Simulation summary

Q: What does HSE06 on r²SCAN geometries give for a Ga atom (bonded to 4 O; 2.04 Å from the defect) at an O vacancy (charge +2; the missing O was bonded to 1 In and 2 Ga; nearest metals Ga at 2.0 Å, Ga at 2.1 Å, In at 2.2 Å, Ga at 3.2 Å and In at 3.2 Å) in amorphous In-Ga oxide (In:Ga = 3:1) (remark: such values missed their lab check; a learned potential made the glass)?
A: The ⁷¹Ga quadrupolar coupling constant C_Q is 31.2 MHz.

Q: What does r2SCAN give for a free-standing (100) slab, 0.65 nm thick, of TiSi [Pnma, #62] (8 atomic layers, both faces Ti-terminated and cut 0.86 Å above the next Si layer, 300 K, current along [010]) (remark: not checked against measurements; very sensitive to the Fermi level)?
A: The Sharvin conductance per unit width is 0.641 G₀/nm, the Sharvin conductance per unit area is 0.0763 ×10¹⁵ S/m², the ballistic conductance per unit area relative to bulk is 0.303 and the σ/σ_bulk (same constant τ) is 0.156.

Task: estimate the RPBE on rescaled r²SCAN geometries result for a free-standing (110) slab, 0.21 nm thick, of RuAl [Pm-3m, #221] (1 atomic layer, 300 K, current along [1-10]) (remark: not checked against measurements).
Answer: width-normalised ballistic conductance for a chemical potential shift of -0.2 eV 5.00 G₀/nm, width-normalised ballistic conductance for a chemical potential shift of -0.1 eV 4.86 G₀/nm, width-normalised ballistic conductance for a chemical potential shift of +0.1 eV 4.54 G₀/nm and width-normalised ballistic conductance for a chemical potential shift of +0.2 eV 4.37 G₀/nm

Task: estimate the ωB97X-D3(BJ) result for gaseous Ge(OH)(Me-amd) (name: (N,N'-dimethylacetamidinato)(hydroxo)germanium).
Answer: ZPE 3.959 eV

Task: estimate the rev-vdW-DF2 result for Ru(C6H6)(chd) adsorbed on Ru(0001) precovered with 7.5 O per nm² (1.59 nm² cell, chd: 1,3-cyclohexadiene) (remark: this method missed its lab check on clean surfaces).
Answer: adsorbate binding energy (negative = attractive) -1.42 eV and adsorption energy penalty vs. the clean surface (positive = weaker binding) 0.34 eV

Q: What does RPBE give for LiBi [P4/mmm, #123] (remark: not checked against measurements)?
A: The ballistic conductance per unit area across the (001) plane is 0.457 ×10¹⁵ S/m², the ballistic conductance per unit area across the (100) plane is 0.724 ×10¹⁵ S/m², the ballistic conductance per unit area across the (110) plane is 0.821 ×10¹⁵ S/m², the ballistic conductance per unit area across the (101) plane is 0.689 ×10¹⁵ S/m², the ballistic conductance per unit area across the (111) plane is 0.799 ×10¹⁵ S/m² and the direction-averaged specific Sharvin conductance is 0.721 ×10¹⁵ S/m².

Q: What does RPBE//r²SCAN+rVV10 give for the reaction AsH3(g) → AsH2* + H* (dissociative adsorption) at the two atoms of one dimer (bare Si and bare Si) on clean Ge(001)-(2×1) with a top layer of Si (2.56 nm² cell) (remark: r2SCAN+rVV10 missed its lab check on barriers)?
A: The E_a from the adsorbed state is 0.50 eV, the energy of the transition state above the separated reactants is 0.11 eV and the reverse barrier height E_b,rev is 1.96 eV.

Q: What does r²SCAN+rVV10 give for (In, Nb)-codoped t-ZrO2 (P42/nmc) with dopants on 6.25% and 6.25% of cation sites, respectively (stress-free, one quasi-random Zr28In2Nb2O64 cell) (remark: not checked against measurements)?
A: The smallest pseudocubic lattice constant is 5.078 Å, the length of the middle pseudocubic axis is 5.083 Å and the long-axis lattice parameter of the pseudocubic cell is 5.224 Å.

Task: estimate the r²SCAN + Landauer transport result for Mo substituting for Si at the asymmetric 60° grain boundary (-9 3 4)/(-5 -1 20) in C11b MoSi2 (lowest arrangement found, 1.66 antisite atoms per nm²) (remark: this method missed its lab check on pure metals' clean boundaries; includes any change in the boundary's own structure; a lower structure may exist; sensitive to the cell, as the crystal has few channels).
Answer: excess specific resistance relative to the clean boundary -1.3 fΩ m²

Q: What does r²SCAN ΔSCF on r²SCAN+rVV10 geometries give for a C atom (in CHO2; bonded to H and 2 O) of reacted HCOOH (split into CHO2 (on Hf) and H (on O)) on hydroxylated monoclinic HfO2(-111) surface (2.3 terminal OH/nm², 2.3 bridging OH/nm²) (coverage 0.76 per nm²) (remark: not checked against measurements; other products may be lower; less sure, as electrons probably drifted into a level that the hole pulls down)?
A: The ΔBE(C 1s) vs. C bonded to H and 2 O in HCOOH(g) is -1.80 eV and the final-state (screening) part of the C 1s shift (relative to C bonded to H and 2 O in gaseous HCOOH) is -2.17 eV.

Task: estimate the r²SCAN+rVV10 result for oxygen-deficient ferroelectric o-phase ZrO2 (Pca2_1), uncompensated, O-site vacancy fraction 1.56% ((001) film at +2% biaxial strain, Zr32O63 cell).
Answer: CN_eff(Zr) 6.5, average first-shell bond length of Zr 2.157 Å, CN_eff(O) 3.3 and average first-shell bond length of O 2.157 Å

Task: estimate the r²SCAN+rVV10 result for trimethoxy(propyl)silane adsorbed on β-Si3N4(0001) with 6.0 OH and 6.0 NH per nm² (1.50 nm² cell) (remark: the slab has a lower form).
Answer: adsorption-induced change in cell dipole moment, positive with the positive end outward 0.77 e Å and ΔZPE for adsorption 0.05 eV

Q: What does DD-PBE0 on HSE06 geometries give for Ni on Ga's site in β-Ga2O3 [C2/m] (charge -1, spin 1, on the Ga site with 6 O at a mean 2.00 Å, about Cs symmetry, nucleus: Ni with 6 O at 2.01 to 2.14 Å, part of the defect and with the most spin) (remark: not checked against measurements)?
A: The NQCC of ⁶¹Ni is -8.29 MHz.

Q: What does r²SCAN+rVV10 give for Cr at the Ge position (CrGe) in cristobalite-like GeSe2 [I-42d, #122]?
A: The Bader charge of the Cr atom in charge state +1 is 1.20 e, the Bader charge of the Cr atom in charge state 0 is 1.21 e, the Bader charge of the Cr atom in charge state -1 is 1.19 e and the Bader charge of the Cr atom in charge state -2 is 1.07 e.

Task: estimate the transition-state theory on rev-vdW-DF2//r²SCAN+rVV10 result for the reaction P (adatom) + Si (top layer) → P (top layer) + Si (adatom) (an adatom's exchange into the top layer) on clean Si0.5Ge0.5(001)-2×1, strained to the lattice of Si (−2.0%) (2.36 nm² cell) (remark: not checked against measurements; one random arrangement of the alloy).
Answer: base-10 logarithm of the barrier-crossing rate constant in s⁻¹ at 400 °C 6.8, base-10 logarithm of the barrier-crossing rate constant in s⁻¹ at 600 °C 8.2, base-10 logarithm of the barrier-crossing rate constant in s⁻¹ at 800 °C 9.1 and base-10 logarithm of the barrier-crossing rate constant in s⁻¹ at 1000 °C 9.8

Q: What does r²SCAN+rVV10 give for a single Ru adatom on 3% biaxially tensile-strained Ta(110)?
A: The nearest Ta neighbor distance at the minimum-energy binding site is 2.41 Å, the elevation above the unadsorbed surface's outermost atom at the energetically lowest site is 1.66 Å, the net Bader charge at the lowest-energy adsorption site is -1.03 e and the magnitude of the Hirshfeld atomic spin population N↑ − N↓ of the adatom at the minimum-energy site is 0.00 μ_B.

Task: estimate the PBE0-D3(BJ)//ωB97X-D3(BJ) result for gas-phase AuF homolysis to Au and F (remark: not checked against measurements).
Answer: bond dissociation energy D_0 2.89 eV

Task: estimate the HSE06-D3(BJ)//r²SCAN+rVV10 result for the reaction SiHCl3 → SiHCl2* + Cl* (opening one of the surface's Si-O bonds) on dried amorphous SiO2, with strained, exposed Si and 1.4 free OH per nm² (1.45 nm² cell) (remark: r2SCAN+rVV10 missed its lab check on barriers; one patch of a glass that a learned potential made; the slab has a lower form).
Answer: activation barrier relative to the adsorbed state 0.41 eV and saddle-point energy relative to the isolated reactants -0.31 eV

Task: estimate the ωB97M-V/C-PCM//B3LYP-D4 result for the oxidation of the Ge–Ge bond in the Ge model cluster GeH2(GeH3)-GeH3 by aqueous H2O2 (3 further explicit waters, etchant at 1 mol/L, one-step oxidation) (remark: this method missed its lab check; probably too high, as this functional overestimates saddles with a long O-O bond).
Answer: Gibbs energy of the transition state relative to the separated reactants (2 Ge-O bonds form, Ge-Ge breaks, O-O breaks and 4 H transfers, 25 °C) 179.6 kJ/mol

Task: estimate the ωB97M-V/SMD//B3LYP-D4 result for Si nitride Si-N bond cleavage by H2PO4⁻ (Si(OH)3-NH2 cluster, aqueous phase) (3 further explicit waters, etchant at 1 mol/L, associative path) (remark: this method missed its lab check).
Answer: Gibbs free energy of the reactant complex relative to the separated reactants at 25 °C 11.6 kJ/mol, first transition-state free energy referenced to the reactants at infinite separation (silicon–oxygen bond formation, 25 °C) 22.0 kJ/mol, Gibbs free energy change for forming the intermediate adduct from the separated reactants at 25 °C -35.3 kJ/mol, ΔG(isolated reactants → transition state 2) for cleavage of the Si–N bond at 25 °C -8.6 kJ/mol and free energy of the product complex with respect to the isolated reactants at 25 °C -49.7 kJ/mol

Task: estimate the RPA+rSE@PBEsol//r²SCAN+rVV10 result for EtOH adsorbed on Si(100)-(2×1), with one Cl on each dimer atom (coverage 0.85 per nm², intact) (remark: not checked against measurements).
Answer: electronic adsorption energy ΔE_ads, exothermic negative -0.25 eV

Task: estimate the ωB97M-V//ωB97X-D3(BJ) result for H⁻ formation from gas-phase BaH2⁻ by neutral loss of BaH (remark: not checked against measurements).
Answer: dissociation energy at 0 K 2.28 eV

Task: estimate the r2SCAN result for O on N's site next to interstitial H in wurtzite AlN [P63mc] (charge 0, Cs symmetry, local vibrational mode: the highest of 3).
Answer: H→D isotope shift of the defect's harmonic vibrational frequency -555.8 1/cm and harmonic isotopic frequency ratio ω_H/ω_D (D substituted for the H atom of the defect) 1.399

Task: estimate the r²SCAN-D4/SMD//B3LYP-D4 with no outer waters and a literature proton hydration energy result for the reaction [WO2Cl2(H2O)2](aq) ⇌ [WO2Cl2(OH)(H2O)]⁻(aq) + H⁺(aq) (remark: the same calculation in ωB97M-V/SMD missed its lab check; the method's mean absolute error on like measurements is 4.0 log units).
Answer: pK_a at 25 °C -3.1

Q: What does r²SCAN+rVV10 give for a 3-layer stack of WS2 in AbA CaC AbA stacking (sites lettered from the bottom, anions in capitals, doped by two symmetric gates, carriers at 300 K, atoms held fixed, steps are vacuum above minus below, each extrapolated to the plane midway between the outermost atoms) (remark: this method missed its lab check)?
A: The potential jump when doped with 3×10¹³ e⁻/cm² is 0.0 mV.

Task: estimate the r2SCAN result for diffusion of interstitial P in ZB GaAs (path: the lowest for long-range travel, charge -1) (remark: this method missed its lab check).
Answer: migration barrier at a hydrostatic volumetric strain of -1.5% 0.875 eV, migration barrier at a hydrostatic volumetric strain of +1.5% 0.859 eV, diffusion barrier with -2% equibiaxial strain applied in the (001) plane (most favourable orientation) 0.977 eV, activation energy for migration in the most favorable orientation, uniaxially stressed along [110] to -1% strain 0.833 eV and activation energy for migration in the most favorable orientation, uniaxially stressed along [110] to +1% strain 0.869 eV

Q: What does PBEsol give for Ni on V's site in VSi2 [P6222] (remark: not checked against measurements)?
A: The E_f − E_f,min for Ni sites, V-rich limit bounded by zero native defect formation energy is 1.96 eV, the E_f − E_f,min for Ni sites, Si-rich limit bounded by zero native defect formation energy is 0.00 eV and the defect formation energy relative to the lowest-energy Ni site, with chemical potentials halfway between their extremes is 0.00 eV.

Q: What does RPBE give for a regular Si-Si bond near the interface of SiO2 on Si0.75Ge0.25(001) strained to Si (1.6 Å into the Si0.75Ge0.25 from interface 1, total charge 0, reaction: among the atoms of Si-Si + H2O, a step that breaks Si-Si and O-H and forms Si-O, Si-H and Si-O) (remark: one path at one site in one model; not checked against measurements)?
A: The ΔE = E_final − E_initial is 0.42 eV.

Task: estimate the ωB97X-D3(BJ) result for the gas-phase ligand exchange IrF6 + BH3 → IrHF5 + BH2F.
Answer: bond length r(Ir–F) (reactant 1, reacting bond) 1.83 Å, Mayer bond order of the reacting Ir-F bond in the first reactant 0.96, Hirshfeld stockholder charge of the first reactant's iridium atom 0.87 e, reacting B-H bond distance in reactant 2 1.20 Å, Mayer bond index for the B-H bond that reacts in the second reactant 0.98 and q(B) (Hirshfeld, second reactant) 0.18 e

Q: What does rev-vdW-DF2 give for the formation of CH3C(C)CH3* and H* from CH3C(CH)CH3* on the Mo/N-terminated β-Mo2N(001) slab (remark: this method missed its lab check)?
A: The forward barrier E_a,fwd, referenced to the adsorbed reactant is 0.19 eV.

Q: What does r²SCAN-D4//ωB97X-D3(BJ) give for the pre-reaction complex of the gas-phase protolysis CoCl2 + N2H4 → Co(NH2NH)Cl + HCl (quartet) (remark: not checked against measurements)?
A: The relative enthalpy ΔH at 298 K (isolated reactants taken as zero) is -123.9 kJ/mol.

Task: estimate the LDA result for Sc-substituted GaN in the layered hexagonal phase, kept flat, with Sc at 8.33% cation-site occupancy (clamped to the wurtzite phase's (0001) plane at +2% biaxial strain, one quasi-random Ga44Sc4N48 cell) (remark: not checked against measurements).
Answer: a-axis lattice constant 3.244 Å and cell length c 4.779 Å